Simulation summary

compound, symmetry, method, minimum plasma frequency over all directions [eV], max. eigenvalue of the ωp tensor [eV], square root of the Fermi-surface average of v_F² [10⁵ m/s], ρλ product [10⁻¹⁶ Ω m²], minimum ρλ over the transport axes [10⁻¹⁶ Ω m²], ρλ along the worst axis [10⁻¹⁶ Ω m²]
La4Pt2Au, "I-42d, No. 122", PBEsol, 1.72, 1.76, 1.55, 27.7, 27.5, 27.8
CrB-type niobium monoboride, -, r²SCAN, 4.20, 5.28, 6.82, 14.4, 12.7, 19.0
PdTl, "P6/mmm, No. 191", r²SCAN, 3.33, 7.67, 6.82, 14.2, 7.1, 28.8
ZrB12 (zirconium dodecaboride), "Fm-3m, No. 225", PBEsol, 6.57, 6.57, 11.38, 13.0, 13.0, 13.0